Calculated properties

According to rev-vdW-DF2, cyclo[CCHCHCHCH](ads) → CHCHCHCCH(ads) on Cu(111) (remark: this method missed its lab check) has an energy barrier for the surface reaction from the adsorbed initial state of 1.76 eV.
At the rev-vdW-DF2 level, the reaction TiBr2* → TiBr* + Br* on Si-terminated TiSi(210) (axes b < c < a) (remark: this method missed its lab check; the saddle has no imaginary mode on a rigid slab; the top lies below the separated reactants or products) shows an energy barrier for the surface reaction from the adsorbed initial state of 1.03 eV.
At the r2SCAN+rVV10//rev-vdW-DF2 level, the elementary step cyclo[C(CH$_{2}$CH$_{3}$)(SiCl$_{2}$)CHCHCHCH]* ⟶ cyclo[C(CH$_{2}$CH$_{3}$)(SiCl)CHCHCHCH]* + Cl* on the Ru/Si-terminated (110) facet of RuSi in the CsCl structure (remark: the same calculation in rev-vdW-DF2 missed its lab check) shows an energy barrier for the surface reaction from the adsorbed initial state of 0.68 eV.
According to RPBE//rev-vdW-DF2, SiH$_{2}$CH$_{2}$CHCH$_{2}$_ad → SiHCH$_{2}$CHCH$_{2}$_ad + H_ad on IrSi (011) (Si-terminated, axes b < a < c) has an energy barrier for the surface reaction from the adsorbed initial state of 0.30 eV.
At the optB88-vdW//rev-vdW-DF2 level, CHCHCHCCCHO(ads) → CHCHCHCCCO(ads) + H(ads) on the Ru(10$\bar{1}$1) surface (remark: the same calculation in rev-vdW-DF2 missed its lab check) shows an energy barrier for the surface reaction from the adsorbed initial state of 1.11 eV.
At the rev-vdW-DF2 level, HCOOH(ads) → HCO(ads) + OH(ads) on Mo(111) (remark: this method missed its lab check) shows an energy barrier for the surface reaction from the adsorbed initial state of 0.11 eV and a transition-state energy relative to the gas-phase reactant of -1.61 eV.
According to optB88-vdW//rev-vdW-DF2, the reaction HF* → F* + H* on Ni-terminated δ-Ni2Si(100) (axes b < a < c) (remark: the same calculation in rev-vdW-DF2 missed its lab check) has an energy barrier for the surface reaction from the adsorbed initial state of 0.52 eV and a transition-state energy relative to the gas-phase reactant of 0.22 eV.
At the rev-vdW-DF2 level, the bond scission of adsorbed CHCC that gives CH* and C2* on the Al-terminated (100) surface of RuAl (remark: this method missed its lab check) shows an energy barrier for the surface reaction from the adsorbed initial state of 1.91 eV.